| Crystal | Symmetry | Functional | Site-resolved magnetic moment (Mn) [Bohr magnetons] |
|---|---|---|---|
| ZnMnF6 | P-31c, #163 | r2SCAN+U | 2.51 |